near-interface O vacancy in a-Al$_{2}$O$_{3}$/β-Ga$_{2}$O$_{3}$(-201), distance to interface 1 = 1.4 Å, in a-Al$_{2}$O$_{3}$, Al coordination number 3
functional: HSE06
remark: one site in one model; a metastable level; a lower structure may be missing; this method missed its lab check; includes rebonding
vertical level above valence band of β-Ga2O3 (charge +1 to +2): 1.61 eV
Franck-Condon shift in the final state of the +1 → +2 charge transition: 2.56 eV
1D configuration coordinate offset ΔQ, charge states +2/+1: 7.1 amu^½ Å